DFT results

## a-SiO₂ (4.1 OH/nm²), reaction O-H* + Ru(EtCp)2 → O-Ru(EtCp)* + EtCpH (Ru(EtCp)2 = bis(ethylcyclopentadienyl)ruthenium) at a full inhibitor layer of CF3COOH (bound by CF3COOH + OH* → C2O2F3* + H2O; 3.4 per nm²), less one molecule per cell,, lateral cell area 1.45 nm², under 10 Pa of gas
transition-state theory on r2SCAN+rVV10 results
remark: not checked against measurements; one patch of a glass that a learned potential made; the separated products may be too high; the slab has a lower form; with estimated vibrations
Arrhenius desorption energy E_des of the gaseous product, T = 250 °C: 0.92 eV
log10 of the product desorption prefactor in s⁻¹ (250 °C): 17.7
base-10 logarithm of the product desorption rate constant in s⁻¹ at 250 °C: 8.9